Calculated properties

According to r²SCAN+rVV10, vacancy-compensated Sc-doped Pca2₁ Hf0.5Zr0.5O2, Sc on 12.5% of cation sites and vacancies on 3.12% of O sites ((111) growth plane, 0% biaxial strain, disorder represented by a single quasi-random Hf14Zr14Sc4O62 supercell) has a volume per cation site of 33.49 Å³, a mean polar displacement of the anions from their fluorite sites of 0.218 Å and a mean in-plane stress (positive if tensile) of 0.6 GPa.
At the r²SCAN+rVV10 level, polar orthorhombic (Pca21) ZrO2 with Ce on 6.25% of the cation sites ((001) film, εxx = εyy = 0%, single SQS cell (Zr30Ce2O64), lowest unconstrained switching pathway found, 32 f.u. switched) shows a volume per cation site (at the transition state) of 34.45 Å³ and a computed band gap (at the transition state) of 2.58 eV.
At the r²SCAN+rVV10 level, polar orthorhombic (Pca21) Hf0.5Zr0.5O2 with Ge on 6.25% of the cation sites (film orientation (001), biaxial strain -3%, one Hf15Zr15Ge2O64 SQS, switching path: uniform, via tetragonal) shows a volume per cation site (at the transition state) of 32.01 Å³ and a computed band gap (at the transition state) of 4.45 eV.
At the r²SCAN+rVV10 level, Y-doped wurtzite Zn0.67Mg0.33O with Y on 4.17% of cation sites and charge-compensating vacancies on 2.08% of cation sites (stress-free, single Zn29Mg16Y2O48 special quasirandom structure, lowest-barrier path found without constraints for polarization reversal in 48 formula units) shows a volume per cation site (at the transition state) of 22.98 Å³, a c/a ratio (at the transition state) of 1.340 and a computed band gap (at the transition state) of 2.09 eV.